DFT results

Compound  Space group  Method  Remark  Result  experimental value
TlAlCrF7  P-1  r2SCAN+rVV10  the magnetic order is undecided  largest atom-resolved magnetic moment 2.36 Bohr magnetons; net magnetization 0.28 T; magnetic energy difference ΔE = E_other − EFM (lowest-energy other order) 0.0 meV per magnetic atom  -
Rb2Cr3S4  Cm  r²SCAN  the magnetic order is undecided  largest atom-resolved magnetic moment 3.17 Bohr magnetons; net magnetization 0.00 T; magnetic energy difference ΔE = E_other − EFM (lowest-energy other order) -202 meV per magnetic atom  -
NaPb2FeO6  Pm  r2SCAN+U  -  largest atom-resolved magnetic moment 3.98 Bohr magnetons; net magnetization 0.00 T; magnetic energy difference ΔE = E_other − EFM (lowest-energy other order) -70 meV per magnetic atom  -
KPdF3  #62  GGA-PBE  -  largest atom-resolved magnetic moment 0.93 Bohr magnetons; net magnetization 0.00 T; magnetic energy difference ΔE = E_other − EFM (lowest-energy other order) -88 meV per magnetic atom  -
RbRuO4  I41/a  r²SCAN  -  largest atom-resolved magnetic moment 0.37 Bohr magnetons; net magnetization 0.00 T  -
LaMnSnO  #129  r²SCAN  -  largest atom-resolved magnetic moment 4.01 Bohr magnetons; net magnetization 0.00 T; unsigned degree of spin polarisation at EF 0.0 %; magnetic energy difference ΔE = E_other − EFM (lowest-energy other order) -50.5 meV per magnetic atom  -
MnVO3  #141  r2SCAN+U  -  largest atom-resolved magnetic moment 4.01 Bohr magnetons; net magnetization 0.94 T; magnetic energy difference ΔE = E_other − EFM (lowest-energy other order) 7 meV per magnetic atom  -
KMnCrF6  #216  GGA-PBE  -  largest atom-resolved magnetic moment 4.11 Bohr magnetons; net magnetization 0.70 T; magnetic energy difference ΔE = E_other − EFM (lowest-energy other order) 14.4 meV per magnetic atom  -
CuFeSe2  Fmm2  r²SCAN  -  largest atom-resolved magnetic moment 3.38 Bohr magnetons; net magnetization 0.00 T; magnetic energy difference ΔE = E_other − EFM (lowest-energy other order) -404 meV per magnetic atom  -
GdOF  R-3m  HSE06  -  largest atom-resolved magnetic moment 6.88 Bohr magnetons; net magnetization 0.00 T; magnetic energy difference ΔE = E_other − EFM (lowest-energy other order) -2 meV per magnetic atom  -
ThUP2  #166  GGA-PBE  -  largest atom-resolved magnetic moment 1.87 Bohr magnetons; net magnetization 0.00 T; unsigned degree of spin polarisation at EF 0.0 %; magnetic energy difference ΔE = E_other − EFM (lowest-energy other order) -25 meV per magnetic atom  -
ZrCrB4  Cmmm  r²SCAN  -  largest atom-resolved magnetic moment 1.30 Bohr magnetons; net magnetization 0.00 T; unsigned degree of spin polarisation at EF 0.0 %; magnetic energy difference ΔE = E_other − EFM (lowest-energy other order) -27.1 meV per magnetic atom  -
PdF2  Fd-3m  GGA-PBE  -  largest atom-resolved magnetic moment 1.26 Bohr magnetons; net magnetization 0.00 T; magnetic energy difference ΔE = E_other − EFM (lowest-energy other order) -41 meV per magnetic atom  -
Ba2CrSbO6  #225  r2SCAN+rVV10  -  largest atom-resolved magnetic moment 2.43 Bohr magnetons; net magnetization 0.00 T; magnetic energy difference ΔE = E_other − EFM (lowest-energy other order) -6 meV per magnetic atom  -
Ta2CoOsIr4  #123  r²SCAN  -  largest atom-resolved magnetic moment 1.51 Bohr magnetons; net magnetization 0.00 T; unsigned degree of spin polarisation at EF 0.0 %; magnetic energy difference ΔE = E_other − EFM (lowest-energy other order) -25 meV per magnetic atom  -
LaVO3  R-3m  PBE+U  the magnetic order is undecided  largest atom-resolved magnetic moment 1.40 Bohr magnetons; net magnetization 0.00 T  LaVO3 (distorted perovskite): ordered moment = 1.3 μB (for V, 4.2 K, neutron diffraction)
MnGa2O4  #227  r2SCAN+U  -  largest atom-resolved magnetic moment 4.05 Bohr magnetons; net magnetization 0.00 T; magnetic energy difference ΔE = E_other − EFM (lowest-energy other order) -23.7 meV per magnetic atom  ordered moment = 3.6 μB (cubic, for Mn, 4.2 K)
Cs4FeS2I2  #12  r2SCAN+rVV10  -  largest atom-resolved magnetic moment 2.98 Bohr magnetons; net magnetization 0.00 T; magnetic energy difference ΔE = E_other − EFM (lowest-energy other order) -357 meV per magnetic atom  -
LiMg3Mn2Te6  P1  r²SCAN  -  largest atom-resolved magnetic moment 4.30 Bohr magnetons; net magnetization 0.27 T; unsigned degree of spin polarisation at EF 100 %; magnetic energy difference ΔE = E_other − EFM (lowest-energy other order) 26 meV per magnetic atom  -
Li3Fe5O9  #4  r²SCAN  -  largest atom-resolved magnetic moment 3.55 Bohr magnetons; net magnetization 0.00 T; magnetic energy difference ΔE = E_other − EFM (lowest-energy other order) -405 meV per magnetic atom  -
LiMnAuAl  #216  r²SCAN  -  largest atom-resolved magnetic moment 4.03 Bohr magnetons; net magnetization 0.78 T; unsigned degree of spin polarisation at EF 65 %; magnetic energy difference ΔE = E_other − EFM (lowest-energy other order) 168.1 meV per magnetic atom  -
MnPd2Cl6  #162  r2SCAN+U+rVV10  -  largest atom-resolved magnetic moment 4.49 Bohr magnetons; net magnetization 0.00 T; magnetic energy difference ΔE = E_other − EFM (lowest-energy other order) -8 meV per magnetic atom  -
GdCo4B4  #86  r²SCAN  -  largest atom-resolved magnetic moment 6.99 Bohr magnetons; net magnetization 0.00 T; unsigned degree of spin polarisation at EF 0.0 %; magnetic energy difference ΔE = E_other − EFM (lowest-energy other order) -5 meV per magnetic atom  -
Fe4Rh5  P4/mmm  r²SCAN  -  largest atom-resolved magnetic moment 3.45 Bohr magnetons; net magnetization 1.78 T; unsigned degree of spin polarisation at EF 44 %; magnetic energy difference ΔE = E_other − EFM (lowest-energy other order) 53 meV per magnetic atom  -
CsYFe2O8  #164  r2SCAN+U  -  largest atom-resolved magnetic moment 1.35 Bohr magnetons; net magnetization 0.00 T; magnetic energy difference ΔE = E_other − EFM (lowest-energy other order) -6 meV per magnetic atom  -
BaYFe2O6  #7  r²SCAN  -  largest atom-resolved magnetic moment 3.71 Bohr magnetons; net magnetization 0.39 T; magnetic energy difference ΔE = E_other − EFM (lowest-energy other order) -85 meV per magnetic atom  -
Na2PrMn2As3  #139  r²SCAN  4f moments left out  largest atom-resolved magnetic moment 3.98 Bohr magnetons; net magnetization 0.00 T; unsigned degree of spin polarisation at EF 0.0 %; magnetic energy difference ΔE = E_other − EFM (lowest-energy other order) -459 meV per magnetic atom  -
Th2FeSb2  #224  r²SCAN  -  largest atom-resolved magnetic moment 2.20 Bohr magnetons; net magnetization 0.00 T; unsigned degree of spin polarisation at EF 0.0 %; magnetic energy difference ΔE = E_other − EFM (lowest-energy other order) -108 meV per magnetic atom  -
EuCdSn  #186  r²SCAN  -  largest atom-resolved magnetic moment 6.89 Bohr magnetons; net magnetization 0.99 T; unsigned degree of spin polarisation at EF 75 %; magnetic energy difference ΔE = E_other − EFM (lowest-energy other order) 6 meV per magnetic atom  -
UMgRh2  #225  r²SCAN  -  largest atom-resolved magnetic moment 1.98 Bohr magnetons; net magnetization 0.37 T; unsigned degree of spin polarisation at EF 66 %; magnetic energy difference ΔE = E_other − EFM (lowest-energy other order) 70 meV per magnetic atom  -
RbCuMnTe2  #67  r2SCAN+rVV10  -  largest atom-resolved magnetic moment 4.16 Bohr magnetons; net magnetization 0.00 T; magnetic energy difference ΔE = E_other − EFM (lowest-energy other order) -204 meV per magnetic atom  -
CoFe2SiN4  #31  r²SCAN  -  largest atom-resolved magnetic moment 3.35 Bohr magnetons; net magnetization 0.00 T; magnetic energy difference ΔE = E_other − EFM (lowest-energy other order) -468 meV per magnetic atom  -